Simulation summary

According to r2SCAN+rVV10, HgGa4As4Se (space group R3m, no. 160) has a crystallographic density D_x of 6.04 g/cm3, an energy above the convex hull of competing phases of 17 meV/atom and an energy of cohesion of 3.17 eV atom⁻¹. At the r2SCAN meta-GGA level, Ba16PrAg8Sc7O32 (space group I4/mmm, no. 139) shows a crystallographic density D_x of 5.68 g/cm3 and an energy above the convex hull of competing phases of 27 meV/atom. According to r2SCAN meta-GGA, CuAlCr4S8 (space group F-43m) has a crystallographic density D_x of 3.76 g/cm3, an energy above the convex hull of competing phases of -35 meV/atom and an energy of cohesion of 4.29 eV atom⁻¹. At the r2SCAN+rVV10 level, Hg2SiS4 (space group I-42m) shows a crystallographic density D_x of 5.47 g/cm3, an energy above the convex hull of competing phases of 12 meV/atom and an energy of cohesion of 3.09 eV atom⁻¹. At the r2SCAN+rVV10 level, ZnRu15C64O64 (space group C2/m, no. 12) shows a crystallographic density D_x of 2.56 g/cm3, an energy above the convex hull of competing phases of 270 meV/atom and an energy of cohesion of 6.07 eV atom⁻¹. According to r2SCAN+rVV10, AuIn15As16 (space group I-43m, no. 217) has a crystallographic density D_x of 5.81 g/cm3, an energy above the convex hull of competing phases of 44 meV/atom, an energy of cohesion of 3.18 eV atom⁻¹ and a total density of states (TDOS) at E_F of 0.17 per eV per atom. According to r2SCAN meta-GGA, Ge2SiAs3 (space group C2/m) has a crystallographic density D_x of 4.46 g/cm3, an energy above the convex hull of competing phases of 3 meV/atom and an energy of cohesion of 3.59 eV atom⁻¹. At the r2SCAN meta-GGA level, Zr4PS5 (space group F222, no. 22) shows a crystallographic density D_x of 4.44 g/cm3, an energy above the convex hull of competing phases of 53 meV/atom, an energy of cohesion of 5.82 eV atom⁻¹ and a total density of states (TDOS) at E_F of 0.48 per eV per atom. According to r2SCAN+rVV10, RuGa3 (space group P42/mnm, no. 136) has a crystallographic density D_x of 7.41 g/cm3, an energy above the convex hull of competing phases of -42 meV/atom and an energy of cohesion of 4.33 eV atom⁻¹. According to r2SCAN meta-GGA, LaFeSi2 (space group Cmcm, no. 63) has a crystallographic density D_x of 5.60 g/cm3, an energy above the convex hull of competing phases of 3 meV/atom, an energy of cohesion of 5.06 eV atom⁻¹ and a total density of states (TDOS) at E_F of 0.39 per eV per atom. According to r2SCAN meta-GGA, ScMgNi2Ge2 (space group P21/m, no. 11) (non-spin-polarized) has a crystallographic density D_x of 6.07 g/cm3, an energy of cohesion of 4.41 eV atom⁻¹ and a total density of states (TDOS) at E_F of 0.495 per eV per atom. At the r2SCAN meta-GGA level, Li2Mg2Ag5 (space group I4/mmm, no. 139) shows a crystallographic density D_x of 6.59 g/cm3, an energy above the convex hull of competing phases of 17 meV/atom, an energy of cohesion of 2.49 eV atom⁻¹ and a total density of states (TDOS) at E_F of 0.30 per eV per atom. At the r2SCAN meta-GGA level, Hf2Si (space group I4/mcm, no. 140) shows a crystallographic density D_x of 11.50 g/cm3, an energy above the convex hull of competing phases of -75 meV/atom, an energy of cohesion of 6.59 eV atom⁻¹ and a total density of states (TDOS) at E_F of 0.38 per eV per atom. In experiments on it, the density is 11.7 g/cm³ (C16, X-ray density). According to r2SCAN meta-GGA, Li32RuTa31O64 (space group Amm2, no. 38) has a crystallographic density D_x of 9.50 g/cm3, an energy above the convex hull of competing phases of 40 meV/atom and an energy of cohesion of 6.34 eV atom⁻¹. According to r2SCAN meta-GGA, Cu2GeTe2Se (space group Cc) has a crystallographic density D_x of 5.90 g/cm3, an energy above the convex hull of competing phases of 38 meV/atom, an energy of cohesion of 3.27 eV atom⁻¹ and a total density of states (TDOS) at E_F of 0.11 per eV per atom. At the r2SCAN meta-GGA level, K4Au7Ge2 (space group R-3m, no. 166) shows a crystallographic density D_x of 8.14 g/cm3, an energy above the convex hull of competing phases of -16 meV/atom, an energy of cohesion of 3.08 eV atom⁻¹ and a total density of states (TDOS) at E_F of 0.23 per eV per atom. At the r2SCAN meta-GGA level, Ta3C (space group Cmmm) shows a crystallographic density D_x of 15.19 g/cm3, an energy above the convex hull of competing phases of 157 meV/atom, an energy of cohesion of 8.24 eV atom⁻¹ and a total density of states (TDOS) at E_F of 0.44 per eV per atom. According to HSE06 hybrid DFT, DyAgTe2 (space group P-421m) has a crystallographic density D_x of 7.34 g/cm3 and an energy above the convex hull of competing phases of -6 meV/atom. In the lab, DyAgTe2 (P-421m) shows a density of 7.5 g/cm³ (tetragonal, AgGdTe2 type, X-ray). According to r2SCAN meta-GGA, NiTeO4 (space group P21/c, no. 14) has a crystallographic density D_x of 6.33 g/cm3, an energy above the convex hull of competing phases of -55 meV/atom and an energy of cohesion of 4.17 eV atom⁻¹. At the r2SCAN+rVV10 level, AgCu2PSe4 (space group I-42m) shows a crystallographic density D_x of 5.64 g/cm3, an energy above the convex hull of competing phases of 5 meV/atom and an energy of cohesion of 3.40 eV atom⁻¹. According to r2SCAN meta-GGA, BaBi2O4 (space group C2/m) has a crystallographic density D_x of 6.82 g/cm3, an energy above the convex hull of competing phases of -28 meV/atom and an energy of cohesion of 4.37 eV atom⁻¹. At the r2SCAN meta-GGA level, Y2Zn5Al3 (space group Ibam) shows a crystallographic density D_x of 5.36 g/cm3, an energy above the convex hull of competing phases of 28 meV/atom, an energy of cohesion of 3.05 eV atom⁻¹ and a total density of states (TDOS) at E_F of 0.33 per eV per atom. At the r2SCAN+rVV10 level, Sn4SeBr6 (space group Cm, no. 8) shows a crystallographic density D_x of 5.15 g/cm3, an energy above the convex hull of competing phases of 34 meV/atom and an energy of cohesion of 3.05 eV atom⁻¹. According to r2SCAN meta-GGA, Tl3Cu3Ta2S8 (space group C2, no. 5) has a crystallographic density D_x of 5.87 g/cm3, an energy above the convex hull of competing phases of -8 meV/atom and an energy of cohesion of 4.38 eV atom⁻¹.